Relaxed structures from a DFT study of an Al vacancy near the interface of SiO2 on the polar faces of Al0.25Ga0.75N

They can include metastable forms and reference structures, such as a clean host or a free molecule. Learned potentials proposed many of the starting structures, and made any amorphous part.

A periodic cell (Al39Ga118H12N150O146Si66, charge -3), relaxed in HSE06:
531
Lattice="11.0371 11.4701 0 -11.9201 11.4701 0 0.8757 -0.6175 24.9292" pbc="T T T"
N -2.989 7.175 0.5
N 2.302 8.85 0.481
N -3.41 18.651 0.506
N 1.861 20.301 0.465
N 3.102 5.657 0.639
N 5.493 8.21 0.614
N -6.856 11.047 0.609
N 4.606 11.099 0.586
N -2.068 4.156 0.712
N 0.153 6.448 0.722
N -6.054 7.926 0.707
N -2.495 15.627 0.674
N -5.567 16.227 0.682
N 2.858 17.189 0.741
N -0.275 17.915 0.726
N 5.806 16.363 0.769
N 1.025 3.362 0.89
N -0.717 9.568 0.866
N -3.692 10.3 0.86
N 7.82 10.344 0.874
N -10.041 11.867 0.89
N 1.442 11.888 0.892
N -4.694 13.317 0.911
N 6.789 13.377 0.889
N 0.603 14.861 0.872
N -1.158 21.03 0.869
N -1.099 1.132 0.958
N -1.55 12.606 0.957
N -7.785 14.144 0.98
N 3.696 14.179 0.978
Ga -1.165 7.707 1.229
Ga -7.385 9.296 1.229
Ga 4.119 9.29 1.226
Ga -3.954 16.871 1.239
Ga -1.65 19.174 1.24
Ga -0.293 4.7 1.345
Ga -3.436 5.405 1.262
Ga 1.982 6.997 1.265
Ga -4.252 8.501 1.318
Ga 7.182 8.502 1.308
Al -10.426 10.057 1.299
Al 1.07 10.055 1.297
Ga 6.348 11.535 1.33
Ga -8.17 12.325 1.324
Ga 3.311 12.321 1.317
Ga -0.779 16.161 1.339
Ga 1.475 18.499 1.281
Ga -2.46 2.39 1.42
Ga 2.83 4.017 1.418
Al -1.989 10.855 1.441
Ga -5.126 11.536 1.372
Ga -2.929 13.882 1.399
Ga 2.346 15.445 1.443
Al 4.583 17.639 1.391
Al 0.6 1.65 1.483
Al 9.495 10.856 1.462
Al 0.15 13.123 1.472
Ga 5.475 14.634 1.514
Ga -6.008 14.675 1.506
N -1.207 7.721 3.222
N -7.372 9.219 3.236
N 4.103 9.244 3.247
N 1.103 9.985 3.223
N -1.644 19.188 3.228
N 0.664 21.445 3.22
N 0.628 1.635 3.348
N -0.309 4.69 3.303
N -3.443 5.448 3.255
N 1.965 7.014 3.279
N -4.319 8.476 3.269
N 7.17 8.495 3.274
N -2.036 10.791 3.32
N 9.453 10.797 3.336
N -5.145 11.541 3.326
N 6.332 11.561 3.304
N -8.194 12.316 3.306
N 3.286 12.334 3.301
N 0.187 13.115 3.338
N -0.748 16.158 3.294
N -3.877 16.916 3.253
N 4.566 17.686 3.293
N 1.533 18.48 3.271
N 2.805 3.991 3.378
N -2.945 13.876 3.359
N 8.534 13.876 3.368
N -6.009 14.663 3.438
N 5.47 14.677 3.429
N 2.368 15.471 3.379
N 5.006 6.222 3.626
Al 5.418 7.957 3.847
Ga 1.048 3.442 3.937
Ga -2.078 4.21 3.923
Al 3.293 5.755 3.901
Ga 0.183 6.484 3.864
Ga -2.958 7.22 3.893
Al -6.054 7.986 3.868
Al 2.397 8.745 3.88
Ga -0.692 9.497 3.855
Ga -3.817 10.269 3.916
Ga 7.654 10.264 3.904
Ga -6.906 11.02 3.921
Ga 4.575 11.011 3.912
Ga -9.965 11.796 3.88
Ga 1.514 11.795 3.873
Ga -1.603 12.598 3.917
Ga 9.886 12.593 3.933
Ga -7.794 14.142 3.936
Ga 3.681 14.124 3.948
Ga 0.584 14.909 3.945
Ga -2.543 15.688 3.916
Al 5.883 16.444 3.924
Al -5.625 16.465 3.904
Al 2.82 17.22 3.915
Ga -0.285 17.948 3.871
Ga -3.429 18.684 3.882
Al 1.943 20.224 3.888
Ga -1.141 20.962 3.863
Ga -4.717 13.349 3.959
Ga 6.769 13.333 3.964
N -6.064 8.022 5.785
N 5.431 8.078 5.811
N 2.401 8.738 5.829
N -0.708 9.511 5.814
N -9.983 11.803 5.835
N 1.496 11.812 5.83
N -5.555 16.403 5.848
N 5.883 16.444 5.825
N 2.793 17.227 5.823
N 1.963 20.203 5.822
N -1.145 20.979 5.82
N 0.986 3.436 5.883
N -2.042 4.214 5.879
N 3.182 5.738 5.855
N 0.172 6.453 5.862
N -2.962 7.243 5.853
N -3.855 10.299 5.881
N 7.627 10.318 5.878
N -6.882 11 5.896
N 4.595 11.023 5.894
N -1.602 12.579 5.864
N 9.875 12.583 5.874
N -4.723 13.293 5.909
N 6.748 13.312 5.909
N -7.807 14.111 5.898
N 3.672 14.124 5.896
N 0.558 14.914 5.883
N -2.467 15.679 5.877
N -0.252 17.919 5.858
N -3.396 18.714 5.855
Ga 5.013 6.245 6.343
Ga 2.776 3.954 6.448
Al -0.295 4.694 6.441
Al 1.919 6.977 6.423
Ga -1.178 7.739 6.445
Al -7.336 9.25 6.445
Al 4.147 9.261 6.442
Ga 1.057 10.026 6.434
Ga -2.048 10.78 6.434
Ga 9.426 10.78 6.432
Ga -2.942 13.869 6.441
Ga 8.538 13.868 6.447
Ga 2.339 15.428 6.45
Al -0.738 16.163 6.445
Al 1.483 18.449 6.419
Ga -1.626 19.206 6.444
Ga 0.611 21.498 6.443
Ga 0.614 1.624 6.456
Ga -3.398 5.461 6.511
Ga -4.304 8.503 6.49
Ga 7.174 8.51 6.487
Al -5.153 11.552 6.473
Al 6.323 11.556 6.472
Ga -8.219 12.313 6.467
Ga 3.258 12.312 6.469
Ga 0.171 13.092 6.454
Ga -6.019 14.65 6.478
Ga 5.456 14.655 6.481
Ga -3.837 16.927 6.51
Ga 4.57 17.716 6.497
N -0.301 4.662 8.335
N 1.919 6.964 8.346
N -0.736 16.133 8.337
N 1.489 18.427 8.333
N 0.643 1.576 8.41
N 2.806 3.906 8.396
N -1.214 7.767 8.4
N -7.301 9.222 8.364
N 4.174 9.237 8.367
N 1.055 10.092 8.411
N -2.047 10.766 8.379
N 9.433 10.768 8.379
N -5.162 11.57 8.377
N 6.317 11.579 8.378
N -8.25 12.345 8.437
N 3.226 12.356 8.439
N 0.201 13.05 8.407
N -2.945 13.853 8.371
N 8.531 13.855 8.374
N -6.057 14.686 8.449
N 5.421 14.697 8.444
N 2.369 15.388 8.393
N -1.646 19.233 8.4
N 0.619 21.556 8.419
N -3.447 5.441 8.47
N 5.066 6.244 8.464
N -4.349 8.476 8.463
N 7.141 8.483 8.467
N -3.876 16.912 8.477
N 4.619 17.713 8.5
Ga 0.106 6.458 8.919
Ga 2.381 8.767 8.889
Al -7.803 14.143 8.928
Al 3.675 14.146 8.932
Ga -0.331 17.928 8.924
Ga 1.94 20.228 8.899
Ga 1.033 3.39 9.021
Ga -2.065 4.162 9.008
Ga 3.299 5.68 8.983
Ga -0.712 9.531 9.046
Ga -3.826 10.278 8.987
Ga 7.651 10.279 8.986
Ga -6.916 11.033 9.006
Ga 4.563 11.034 9.004
Al -9.974 11.837 9.011
Al 1.501 11.836 9.01
Ga -1.617 12.572 8.952
Ga 9.864 12.571 8.952
Ga -4.715 13.378 9.007
Ga 6.764 13.377 9.011
Ga 0.589 14.859 9.022
Ga -2.508 15.633 9.007
Ga 2.837 17.149 9.023
Ga -1.159 20.999 9.041
Ga -2.97 7.235 9.095
Al -6.057 8.003 9.146
Al 5.421 7.991 9.112
Al -5.608 16.426 9.102
Al 5.878 16.418 9.132
Ga -3.412 18.705 9.093
N 0.148 6.483 10.848
N 2.355 8.691 10.834
N -7.837 14.182 10.775
N 3.643 14.186 10.778
N 1.911 20.159 10.846
N -2.048 4.103 10.925
N -3.792 10.287 10.909
N 7.683 10.293 10.91
N -1.625 12.583 10.861
N 9.852 12.586 10.862
N -2.485 15.57 10.924
N -0.291 17.954 10.852
N 0.988 3.306 10.973
N 3.208 5.715 10.992
N -2.949 7.237 11.04
N -6.951 11.011 11.003
N 4.527 11.015 11.005
N -9.949 11.848 10.97
N 1.527 11.845 10.968
N -4.664 13.377 10.961
N 6.812 13.382 10.963
N 0.551 14.775 10.973
N 2.761 17.19 11.015
N -3.389 18.708 11.041
N -1.118 21.04 11.047
Al 1.879 6.945 11.098
N -6.138 8.074 11.141
N 5.34 8.075 11.13
N -0.667 9.57 11.053
N -5.606 16.397 11.088
N 5.87 16.397 11.098
Al 1.43 18.419 11.147
Ga -8.14 12.445 11.422
Ga 3.33 12.442 11.41
Al 0.539 1.541 11.533
Ga -0.281 4.672 11.507
Ga 1.155 10.035 11.504
Ga -2.053 10.828 11.507
Ga 9.42 10.831 11.505
Ga -5.133 11.583 11.507
Ga 6.344 11.583 11.509
Al 0.098 13.008 11.531
Al -2.902 13.834 11.534
Al 8.577 13.836 11.536
Ga -0.725 16.139 11.508
Ga 0.698 21.511 11.475
Ga 2.749 3.892 11.631
Al 3.939 9.321 11.646
Ga -6.097 14.55 11.566
Ga 5.381 14.546 11.58
Ga 2.304 15.355 11.645
Ga -3.319 5.403 11.658
Ga -1.148 7.73 11.72
Ga -4.261 8.539 11.675
Ga 7.209 8.539 11.665
Al -7.539 9.327 11.666
Ga -3.764 16.871 11.651
Ga -1.598 19.2 11.722
Ga 4.971 6.214 11.775
Ga 4.531 17.685 11.793
O -6.793 13.503 13.044
O -8.699 9.674 13.128
O 2.734 9.684 13.111
O 4.69 13.514 13.054
O 0.236 0.954 13.151
H 2.798 3.784 13.158
O -0.101 5.147 13.245
H -0.944 7.851 13.239
O -0.201 12.429 13.153
O -2.604 13.606 13.229
O 8.875 13.609 13.23
H 2.359 15.245 13.17
O -0.53 16.615 13.245
H -1.368 19.324 13.238
O -4.986 11.386 13.276
O 6.495 11.398 13.28
O -2.785 5.261 13.38
O -3.941 8.918 13.443
O 7.533 8.923 13.434
O -3.213 16.732 13.37
O 4.985 6.078 13.614
O 4.544 17.541 13.627
O -2.39 11.047 13.709
O 9.084 11.049 13.721
Si -1.616 12.556 13.93
Si 9.86 12.556 13.931
Si -3.968 10.413 14.02
Si 7.504 10.412 14.021
Si -1.393 5.243 14.181
Si -1.827 16.709 14.18
Si -6.679 13.761 14.648
O 3.321 7.711 14.735
Si -8.426 9.265 14.714
Si 3.029 9.283 14.7
Si 4.805 13.765 14.657
O 2.862 19.155 14.749
O -5.514 14.905 14.814
O 5.959 14.92 14.82
Si 4.176 6.355 14.976
O -7.057 10.045 14.989
O 4.382 10.098 14.955
Si 3.731 17.81 14.988
O -1.292 4.011 15.22
O 3.029 5.224 15.227
O -1.379 6.554 15.172
O -8.157 14.184 15.161
O 3.322 14.168 15.172
O -1.728 15.472 15.213
O 2.592 16.674 15.24
O -1.812 18.015 15.175
O -0.83 1.467 15.463
O 6.937 10.474 15.547
O -1.275 12.929 15.464
O -4.517 10.494 15.55
O -6.271 12.499 15.559
O 5.232 12.513 15.573
O 1.185 3.232 15.672
O 0.744 14.689 15.686
Si 2.717 3.751 15.819
O -9.588 9.556 15.809
O 1.871 9.559 15.802
Si 2.275 15.203 15.832
O -3.698 5.582 15.927
Si -6.055 10.937 15.88
Si 5.405 10.941 15.871
O -4.134 17.044 15.917
Si -0.381 2.953 15.992
Si -0.826 14.414 15.995
Si -4.763 15.535 16.106
Si 6.717 15.54 16.111
O -6.384 6.523 16.349
O 5.098 6.53 16.339
Si -2.507 6.667 16.303
Si -2.946 18.13 16.302
O -2.824 8.26 16.543
O 8.658 8.255 16.529
O -0.559 9.669 16.666
O -0.989 21.12 16.653
O -3.739 14.466 16.751
O 7.743 14.471 16.75
Si 0.975 9.405 17.162
O -5.939 15.715 17.207
O 5.545 15.711 17.219
Si 0.542 20.863 17.159
O 2.989 3.811 17.386
Si -2.001 9.394 17.376
Si 9.486 9.387 17.361
O -6.49 10.606 17.388
O 4.95 10.595 17.372
O 2.551 15.265 17.4
O -0.81 3.047 17.563
O 8.618 10.734 17.639
O -1.257 14.513 17.564
Si 5.626 5.747 17.692
O -2.879 10.731 17.664
Si 5.186 17.212 17.7
O -1.978 6.177 17.752
O -2.422 17.647 17.753
O 1.082 7.949 17.914
O 0.652 19.409 17.916
Si -2.358 2.957 18.083
Si -2.806 14.429 18.086
O -10.025 10.54 18.22
O 1.453 10.554 18.22
O -4.524 6.27 18.518
O 6.956 6.272 18.508
O 4.411 5.636 18.736
O 3.973 17.099 18.747
Si 3.148 4.617 18.756
Si 2.708 16.08 18.763
Si -3.007 5.774 18.937
O -1.59 8.912 18.867
Si -6.508 11.036 18.946
Si 4.966 11.024 18.931
O -2.987 13.053 18.886
O 8.494 13.05 18.879
Si -3.452 17.247 18.943
O -2.031 20.379 18.854
O 1.847 5.555 18.963
Si -3.422 11.513 19.002
Si 8.06 11.506 18.976
O 1.411 17.02 18.976
O -2.842 4.161 19.068
O -7.414 12.369 19.121
O 4.073 12.369 19.121
O -3.289 15.633 19.066
O -4.99 11.436 19.249
O 6.489 11.431 19.199
Si 1.404 7.078 19.278
Si 0.96 18.543 19.286
Si -10.217 11.099 19.746
O 3.403 3.427 19.798
O -7.005 9.737 19.799
O 4.48 9.737 19.799
Si 1.275 11.101 19.753
O 2.97 14.9 19.818
O 2.111 1.177 19.938
O 2.636 7.828 19.988
O 1.689 12.649 19.962
O 2.194 19.292 20.004
Si -8.328 13.324 20.088
Si 3.173 13.323 20.096
Si -1.49 9.84 20.202
Si 9.98 9.834 20.192
O -0.258 10.869 20.166
O 11.208 10.87 20.153
O -2.536 6.499 20.288
O 0.123 6.895 20.272
O -2.781 10.786 20.297
O 8.687 10.778 20.276
O -2.971 17.966 20.292
O -0.316 18.36 20.28
Si -8.189 9.113 20.727
Si 3.299 9.104 20.732
O -9.32 10.264 20.791
O 2.173 10.265 20.789
Si -1.259 7.124 21.077
Si -1.702 18.59 21.09
O -1.39 8.718 21.334
O -1.826 20.189 21.323
O -7.605 13.337 21.513
O 3.935 13.363 21.507
O -6.145 11.213 22.108
O 5.349 11.217 22.128
O 3.64 8.649 22.24
O -7.834 8.658 22.244
O -1.38 6.456 22.567
Si -6.676 12.637 22.619
Si 4.822 12.629 22.63
O -1.795 17.943 22.587
O 6.185 8.593 22.981
O 2.815 4.795 23.133
O 5.378 4.247 23.197
O -5.33 8.642 23.19
O 4.937 15.692 23.248
O 0.02 4.308 23.325
O 1.553 7.342 23.297
O -3.098 15.586 23.285
O -0.405 15.736 23.281
O 1.146 18.767 23.253
O -1.251 1.94 23.401
O -2.677 4.124 23.416
O -4.077 6.263 23.409
O 7.416 6.274 23.427
O -5.501 13.421 23.373
O -1.691 13.392 23.376
O 6.013 13.433 23.381
O 2.336 16.177 23.362
O 1.554 0.858 23.515
Ga 6.03 10.28 23.517
Ga -5.456 10.389 23.549
O 1.111 12.329 23.528
O 4.676 6.669 23.609
O -2.73 8.324 23.571
O 8.793 8.342 23.575
Si 2.747 8.357 23.594
O 10.34 10.373 23.626
O -3.706 10.886 23.572
O 7.755 10.887 23.615
O 4.241 18.093 23.566
Si 2.273 19.843 23.57
Ga 1.289 5.559 23.702
Si -2.516 6.737 23.692
O -9.456 9.853 23.688
O 2.074 9.868 23.685
O -1.136 10.35 23.66
Ga 0.76 17.031 23.704
Si -2.964 18.218 23.706
Si -1.241 3.482 23.829
O -7.792 12.106 23.752
O 3.679 12.176 23.755
Si -1.71 14.946 23.782
Ga 6.596 15.196 23.751
Ga -4.89 15.253 23.774
Ga -0.19 0.603 23.912
Si 4.22 5.103 23.865
Si -5.321 7.241 23.862
Si 6.168 7.282 23.883
Ga -0.637 12.07 23.911
Si 3.779 16.555 23.871
Si -2.607 9.846 24.024
Si 8.881 9.856 24.041
Si -9.198 11.405 24.063
Si 2.293 11.414 24.063
H 1.946 2.732 24.797
H 0.121 9.043 24.775
H -3.883 12.725 24.82
H 7.622 12.727 24.795
H 1.503 14.219 24.778
H -0.348 20.519 24.78
H -6.785 13.591 24.901
H 4.658 13.593 24.895
